First-principles data

IrCoAl2 (space group P4/mmm) / SCAN / magnetic moment per atom 0.10 μ_B/atom
SrPbZrHfO6 (space group I-4) / GGA-PBE / lowest q = 0 optical phonon frequency ν_opt (minus sign if imaginary) -87.80 cm-1
VAsH (space group Immm), fixed VAsF cell / r²SCAN / density of electronic states g(E) within roughly 0.4 eV on either side of the Fermi level 0.319 states/eV per atom / degree of spin polarisation around EF 4.82 % / largest on-site spin moment 1.674 μB
MgHfO3 (space group R32) / GGA-PBEsol / arithmetic mean of the Voigt and Reuss shear moduli 77.70 GPa / modulus of elasticity (Hill average) 201.7 GPa / elastic tensor component C11 286.7 GPa / elastic tensor component C12 132.0 GPa / elastic tensor component C13 101.6 GPa